Relaxed structures from a DFT study of Au on Sn's site in SnO2 (P42/mnm)

They can include metastable forms and reference structures, such as a clean host or a free molecule. Learned potentials proposed many of the starting structures, and made any amorphous part.

A periodic cell (AuO80Sn39, charge -1, net moment 2 μB), relaxed in HSE06:
120
Lattice="9.5191 -4.7596 -6.4013 -4.7596 -9.5191 6.4013 -9.5191 4.7596 -6.4013" pbc="T T T"
O 0.947 -0.948 -11.107
O 1.476 -3.325 -9.59
O -1.471 -1.466 -9.589
Sn 0 0 -9.597
O -3.328 1.475 -9.59
O -3.836 -5.67 -8.009
O -0.918 -3.834 -8.002
O 3.836 -3.841 -7.995
Sn -2.385 -2.381 -8.002
Sn 2.382 -2.38 -8.001
O -3.848 -0.922 -7.999
O 0.924 -0.924 -7.989
O -5.693 0.921 -7.999
O -3.25 -8.013 -6.401
O -1.439 -6.2 -6.401
O 3.303 -6.219 -6.401
Sn -4.76 -4.769 -6.401
Sn 0.003 -4.755 -6.401
Sn 4.769 -4.763 -6.401
O -3.305 -3.304 -6.401
O 1.461 -3.303 -6.401
O 6.213 -3.297 -6.401
O -6.22 -1.458 -6.401
O -1.464 -1.459 -6.401
Sn -4.767 0.005 -6.401
Sn 0 0 -6.401
O -8.057 1.454 -6.401
O -3.308 1.46 -6.401
O -0.908 -8.594 -4.792
O 3.832 -8.597 -4.802
Sn -7.131 -7.149 -4.798
Sn -2.378 -7.139 -4.801
Sn 2.38 -7.139 -4.802
Sn 7.138 -7.14 -4.801
O -3.836 -5.67 -4.794
O 0.927 -5.682 -4.802
O 5.668 -5.685 -4.791
O -5.682 -3.834 -4.804
O -0.918 -3.834 -4.801
O 3.836 -3.841 -4.808
Sn -7.139 -2.38 -4.802
Sn -2.385 -2.381 -4.8
Sn 2.382 -2.38 -4.802
O -8.597 -0.925 -4.804
O -3.848 -0.922 -4.804
O 0.924 -0.924 -4.813
O -5.693 0.921 -4.804
Sn -7.148 2.389 -4.798
O -5.706 -8.571 -4.706
O -1.432 -10.994 -3.189
Sn 0.008 -9.526 -3.199
Sn 4.755 -9.519 -3.203
O -3.289 -8.053 -3.188
O 1.461 -8.062 -3.199
O 6.21 -8.064 -3.202
O -6.236 -6.194 -3.189
O -1.45 -6.215 -3.202
O 3.299 -6.217 -3.199
Sn -9.512 -4.766 -3.202
Sn -4.764 -4.76 -3.199
Sn 0.005 -4.76 -3.203
Sn 4.752 -4.753 -3.199
O -8.058 -3.302 -3.202
O -3.309 -3.304 -3.199
O 1.477 -3.325 -3.212
O -10.969 -1.455 -3.199
O -6.22 -1.457 -3.202
O -1.47 -1.466 -3.213
Sn -9.514 0 -3.199
Sn -4.767 0.007 -3.202
Sn 0 0 -3.205
O -3.328 1.475 -3.213
O 0.947 -0.948 -1.696
Sn 2.388 -11.908 -1.604
O 0.933 -10.44 -1.598
O -5.684 -8.595 -1.588
O -0.912 -8.597 -1.598
O 3.837 -8.594 -1.598
Sn -7.142 -7.14 -1.599
Sn -2.375 -7.138 -1.601
Sn 2.38 -7.139 -1.6
O -8.595 -5.678 -1.594
O -3.841 -5.685 -1.601
O 0.922 -5.685 -1.598
O -10.427 -3.835 -1.61
O -5.687 -3.837 -1.6
O -0.924 -3.849 -1.608
Sn -11.897 -2.379 -1.6
Sn -7.139 -2.38 -1.6
Sn -2.382 -2.38 -1.6
Sn 2.372 -2.37 -1.604
O -8.592 -0.922 -1.6
O -3.852 -0.925 -1.61
O -1.452 -10.979 0
O 3.298 -10.973 0
Sn 0.008 -9.524 0
O -3.295 -8.06 0
O 1.46 -8.062 0
O -10.972 -6.222 0
O -6.221 -6.216 0
O -1.455 -6.215 0
Sn -9.529 -4.756 0
Sn -4.763 -4.764 0
Sn 0 -4.75 0
O -8.062 -3.3 0
O -3.32 -3.319 0
O -1.51 -1.506 0
Au 0 0 0
O 0.933 -10.44 1.598
O -5.684 -8.595 1.588
O -0.912 -8.597 1.598
Sn -7.142 -7.14 1.6
Sn -2.375 -7.138 1.601
O -8.595 -5.678 1.594
O -3.841 -5.685 1.601
O -0.924 -3.849 1.607
O -1.432 -10.994 3.188
O -3.289 -8.053 3.188
O -6.236 -6.194 3.189
O -5.706 -8.572 4.705

A periodic cell (AuO80Sn39, charge +1), relaxed in HSE06:
120
Lattice="9.5191 -4.7596 -6.4013 -4.7596 -9.5191 6.4013 -9.5191 4.7596 -6.4013" pbc="T T T"
O 0.895 -0.892 -11.255
O 1.441 -3.277 -9.618
O -1.447 -1.455 -9.6
Sn 0 0 -9.589
O -3.271 1.44 -9.617
O -3.841 -5.692 -7.999
O -0.927 -3.849 -8
O 3.842 -3.836 -8.01
Sn -2.376 -2.384 -7.997
Sn 2.378 -2.383 -8.003
O -3.828 -0.925 -8.005
O 0.922 -0.923 -8.005
O -5.664 0.921 -8.006
O -3.352 -8.106 -6.402
O -1.492 -6.253 -6.402
O 3.301 -6.217 -6.402
Sn -4.759 -4.757 -6.402
Sn -0.006 -4.77 -6.402
Sn 4.754 -4.76 -6.402
O -3.301 -3.305 -6.402
O 1.456 -3.307 -6.402
O 6.215 -3.3 -6.402
O -6.214 -1.458 -6.402
O -1.452 -1.46 -6.402
Sn -4.747 -0.009 -6.402
Sn 0 0 -6.402
O -8.055 1.456 -6.402
O -3.295 1.458 -6.402
O -5.654 -8.627 -4.854
O -0.934 -8.6 -4.808
O 3.846 -8.595 -4.802
Sn -7.157 -7.123 -4.813
Sn -2.388 -7.146 -4.785
Sn 2.38 -7.14 -4.801
Sn 7.149 -7.133 -4.785
O -3.841 -5.692 -4.805
O 0.915 -5.684 -4.802
O 5.695 -5.679 -4.808
O -5.682 -3.843 -4.801
O -0.927 -3.849 -4.805
O 3.842 -3.836 -4.795
Sn -7.139 -2.38 -4.802
Sn -2.376 -2.384 -4.807
Sn 2.379 -2.383 -4.801
O -8.596 -0.917 -4.801
O -3.828 -0.924 -4.8
O 0.922 -0.923 -4.799
O -5.664 0.92 -4.8
Sn -7.121 2.363 -4.814
O -1.487 -10.96 -3.216
Sn -0.009 -9.511 -3.204
Sn 4.763 -9.519 -3.2
O -3.312 -8.065 -3.199
O 1.457 -8.061 -3.203
O 6.224 -8.06 -3.197
O -6.2 -6.243 -3.216
O -1.463 -6.219 -3.197
O 3.304 -6.218 -3.203
Sn -9.528 -4.751 -3.199
Sn -4.756 -4.759 -3.204
Sn -0.003 -4.761 -3.2
Sn 4.769 -4.769 -3.204
O -8.063 -3.302 -3.201
O -3.295 -3.3 -3.206
O 1.441 -3.277 -3.187
O -10.983 -1.459 -3.206
O -6.215 -1.458 -3.201
O -1.447 -1.455 -3.205
Sn -9.522 -0.001 -3.204
Sn -4.75 -0.009 -3.199
Sn 0.001 0 -3.215
O -3.272 1.44 -3.187
Sn 2.362 -11.883 -1.59
O 0.905 -10.44 -1.604
O -5.681 -8.597 -1.604
O -0.931 -8.595 -1.603
O 3.837 -8.602 -1.603
Sn -7.137 -7.137 -1.602
Sn -2.382 -7.135 -1.596
Sn 2.38 -7.14 -1.601
O -8.601 -5.684 -1.608
O -3.832 -5.67 -1.598
O 0.923 -5.677 -1.603
O -10.453 -3.84 -1.595
O -5.674 -3.836 -1.601
O -0.918 -3.828 -1.598
Sn -11.907 -2.386 -1.618
Sn -7.139 -2.38 -1.602
Sn -2.37 -2.374 -1.618
Sn 2.398 -2.397 -1.59
O -8.604 -0.924 -1.601
O -3.825 -0.919 -1.595
O 0.895 -0.893 -1.549
O -1.463 -10.977 -0.001
O 3.296 -10.976 -0.001
Sn -0.012 -9.511 -0.001
O -3.307 -8.059 -0.001
O 1.456 -8.061 -0.001
O -10.974 -6.22 -0.001
O -6.215 -6.213 -0.001
O -1.458 -6.215 -0.001
Sn -9.513 -4.759 -0.001
Sn 0 -4.762 -0.001
Sn -4.753 -4.75 -0.001
O -8.06 -3.302 -0.001
O -3.267 -3.267 -0.001
O -1.407 -1.413 -0.001
Au 0 0 -0.001
O 0.905 -10.44 1.602
O -5.681 -8.597 1.602
O -0.931 -8.595 1.601
Sn -7.137 -7.137 1.6
Sn -2.382 -7.135 1.594
O -8.6 -5.684 1.606
O -3.832 -5.67 1.596
O -0.918 -3.828 1.596
O -1.488 -10.959 3.214
O -3.312 -8.065 3.197
O -6.2 -6.243 3.215
O -5.654 -8.628 4.852

A periodic cell (AuO80Sn39, net moment 1 μB), relaxed in HSE06:
120
Lattice="9.5191 -4.7596 -6.4013 -4.7596 -9.5191 6.4013 -9.5191 4.7596 -6.4013" pbc="T T T"
O 0.969 -0.968 -11.087
O 1.479 -3.336 -9.58
O -1.462 -1.456 -9.587
Sn 0.02 -0.019 -9.586
O -3.279 1.446 -9.616
O -3.845 -5.688 -8.008
O -0.928 -3.85 -7.996
O 3.844 -3.848 -7.995
Sn -2.385 -2.385 -7.999
Sn 2.385 -2.392 -7.988
O -3.842 -0.924 -8.003
O 0.931 -0.932 -7.979
O -5.681 0.929 -8.006
O -3.338 -8.094 -6.403
O -1.487 -6.249 -6.402
O 3.304 -6.218 -6.402
Sn -4.764 -4.765 -6.406
Sn -0.011 -4.774 -6.399
Sn 4.766 -4.761 -6.4
O -3.306 -3.309 -6.404
O 1.455 -3.314 -6.39
O 6.217 -3.299 -6.408
O -6.219 -1.457 -6.404
O -1.46 -1.463 -6.403
Sn -4.759 0.001 -6.407
Sn 0 0 -6.402
O -8.056 1.457 -6.395
O -3.303 1.464 -6.415
O -5.647 -8.632 -4.817
O -0.933 -8.603 -4.8
O 3.851 -8.582 -4.812
Sn -2.397 -7.157 -4.791
Sn -7.131 -7.148 -4.82
Sn 2.379 -7.139 -4.803
Sn 7.159 -7.125 -4.791
O -3.84 -5.688 -4.806
O 0.916 -5.685 -4.799
O 5.69 -5.678 -4.801
O -0.931 -3.851 -4.805
O -5.679 -3.839 -4.802
O 3.837 -3.837 -4.796
Sn -7.137 -2.38 -4.802
Sn -2.385 -2.385 -4.807
Sn 2.373 -2.381 -4.793
O -8.599 -0.925 -4.799
O -3.838 -0.923 -4.805
O 0.917 -0.919 -4.799
O -5.682 0.911 -4.806
Sn -7.126 2.367 -4.784
O -1.429 -11.002 -3.179
Sn -0.003 -9.521 -3.201
Sn 4.759 -9.514 -3.208
O -3.308 -8.052 -3.185
O 1.458 -8.062 -3.204
O 6.221 -8.06 -3.203
O -6.2 -6.235 -3.217
O -1.461 -6.219 -3.202
O 3.3 -6.216 -3.203
Sn -9.519 -4.761 -3.202
Sn -4.753 -4.759 -3.204
Sn -0.005 -4.761 -3.199
Sn 4.761 -4.759 -3.201
O -8.058 -3.304 -3.201
O -3.298 -3.301 -3.201
O 1.442 -3.285 -3.186
O -10.979 -1.459 -3.2
O -6.216 -1.458 -3.2
O -1.451 -1.467 -3.218
Sn -9.517 -0.006 -3.195
Sn -4.756 0.001 -3.203
O -3.329 1.482 -3.224
Sn 2.367 -11.886 -1.619
O 0.923 -10.431 -1.597
O -5.676 -8.601 -1.604
O -0.921 -8.597 -1.598
O 3.84 -8.595 -1.604
Sn -7.132 -7.139 -1.61
Sn -2.374 -7.135 -1.596
Sn 2.378 -7.14 -1.602
O -8.596 -5.682 -1.607
O -3.827 -5.668 -1.599
O 0.92 -5.681 -1.601
O -10.449 -3.841 -1.602
O -5.674 -3.834 -1.604
O -0.919 -3.832 -1.597
Sn -11.917 -2.395 -1.613
Sn -7.138 -2.381 -1.6
Sn -2.362 -2.363 -1.613
Sn 2.372 -2.371 -1.583
O -8.61 -0.938 -1.591
O -3.825 -0.917 -1.603
O 0.888 -0.887 -1.587
O -1.455 -10.983 0.011
O 3.298 -10.976 -0.008
Sn 0 -9.521 0.003
O -3.298 -8.057 0
O 1.46 -8.063 0.001
O -10.976 -6.221 0.005
O -6.214 -6.206 -0.013
O -1.453 -6.211 0
Sn -9.524 -4.759 -0.004
Sn 0.005 -4.754 0.003
Sn -4.747 -4.746 -0.004
O -8.063 -3.302 -0.001
O -3.271 -3.271 -0.002
O -1.42 -1.425 0
Au 0 0 -0.001
O 0.922 -10.449 1.603
O -5.69 -8.587 1.576
O -0.917 -8.596 1.6
Sn -7.144 -7.127 1.585
Sn -2.374 -7.134 1.595
O -8.603 -5.672 1.591
O -3.83 -5.67 1.593
O -0.914 -3.831 1.605
O -1.479 -10.965 3.213
Sn -4.778 -9.5 3.182
O -3.297 -8.063 3.183
O -6.238 -6.184 3.177
O -5.727 -8.552 4.684
